DFT results

When AgAlSeTe (space group I2_12_12_1) is calculated with r2SCAN, the formation energy per atom is -0.58 eV per atom.